Calculated properties

Formula & Symmetry & Functional & Result \\
\hline
monoclinic Ag$_{2}$PtZrO$_{5}$ & C2/m, #12 & DFT-r2SCAN & formation energy -1.42 eV/atom \\
NaLiS & P4/nmm & r2SCANh & volume 17.4 Å³/atom \\
monoclinic Co$_{6}$O$_{7}$ & C2/m, #12 & r2SCAN+U+rVV10 & shear modulus 34 GPa; Young's modulus 93 GPa \\
orthorhombic CaIn$_{2}$O$_{2}$ & Ibam, #72 & DFT-r2SCAN & net magnetic moment 0.00 μB/atom \\